When Ba2TiNbO6 (P4/mmm) is calculated with r2SCAN meta-GGA, the DOS within ~0.4 eV of E_F is 0.229 states/eV per atom.

When a neutral S vacancy (V_S) (next to 1 Mo, 1 Re and 1 W) in a sheet of ReMoW2S8 (36-atom simulation cell) is calculated with GFN1-xTB (tight binding), the DOS within ~0.4 eV of E_F is 0.182 states/eV per atom.

When a neutral Ti-on-Nb antisite (Ti_Nb) in Ti3NbCN3 (R3m) (32-atom simulation cell) is calculated with r2SCAN meta-GGA, the DOS within ~0.4 eV of E_F is 0.371 states/eV per atom.

When Nb3Sb (Pm-3n) is calculated with DFT (PBEsol), the DOS within ~0.4 eV of E_F is 0.724 states/eV per atom.

We ran DFT (PBEsol) on a neutral Mo-on-vanadium antisite (Mo_V) in VMo3N4 (P-3m1) (32-atom simulation cell) and found that its DOS within ~0.4 eV of E_F is 0.408 states/eV per atom.

We ran r2SCAN meta-GGA on substitutional In on the Sn site (In_Sn) in Hf2CSn MAX phase (on 1 of 8 sublattice sites) and found that its DOS within ~0.4 eV of E_F is 0.330 states/eV per atom.

When a neutral Ti vacancy (V_Ti) in TiGa3 (Pm-3m) (32-atom simulation cell) is calculated with r2SCAN meta-GGA, the DOS within ~0.4 eV of E_F is 0.417 states/eV per atom.

When LuGa3 (Pm-3m) is calculated with DFT (PBE) (remark: doubtful), the DOS within ~0.4 eV of E_F is 0.310 states/eV per atom.